First-principles data

brannerite-type ZnV2O6 (C2/m), Ni on Zn's site / DFT-HSE06 / transition level above valence band (+1/0): 0.55 eV / transition level below conduction band (+1/0): 3.43 eV / transition level above valence band (0/-1): 3.07 eV / transition level below conduction band (0/-1): 0.91 eV
Ca2HfO4 (Pbam), interstitial O / r²SCAN with HSE06 band edges (remark: further charges may be stable) / emission width at 300 K (electron capture at charge -1): 0.79 eV
Ag2TcCl6 (R-3) / r²SCAN+rVV10 / volume: 22.4 Å³/atom
Cu₂CdSiTe₂S₂ (Fmm2, No. 42), N_Te center / r²SCAN with HSE06 band edges / transition level above valence band (0/-1): 0.14 eV / transition level below conduction band (0/-1): 1.03 eV